At the GGA-PBEsol level, a Si substitutional on As ($\mathrm{Si_{As}}$) in Li$_4$SrAs$_2$ [R$\bar{3}$m, no. 166] (substituted fraction x = 1/14) shows a computed largest eigenvalue gap in the neighborhood of the Fermi level of 0.618 eV and a computed HOMO-LUMO energy gap ΔE$_{HL}$ of 0.000 eV.
At the HSE06 level, a neutral Al vacancy in ZrRuIrAl [F-43m] (32-atom cell) shows a computed largest eigenvalue gap in the neighborhood of the Fermi level of 0.339 eV and a computed HOMO-LUMO energy gap ΔE$_{HL}$ of 0.000 eV.